Simulation summary

[r²SCAN] Zr-Mn-Os compound Zr₂MnOs₃ [R3̄m]: DOS(E_F) (with SOC) = 0.69 per eV per atom, cohesive energy with SOC = 6.75 eV atom⁻¹